r²SCAN on r²SCAN+rVV10 geometries predicts that an S atom (in C2H6S; bonded to H and C, and to Zn of the surface; donating an H bond to S) of reacted EtSH (bonded to the surface, from which H2S came loose) on zinc-blende ZnS(110), with one H2S for each top Zn, a third of them split into SH and H (coverage 0.82 per nm²) (remark: the surface is metastable, as it has a lower form; other products may be lower) has a Bader charge on S in the ground state of -0.11 e, a final-state partial charge on S from Bader analysis, including the charge of the core hole of -0.13 e and a number of electrons gained by the adsorbate on core-hole formation from Bader analysis, which overestimates the charge transfer of 0.32.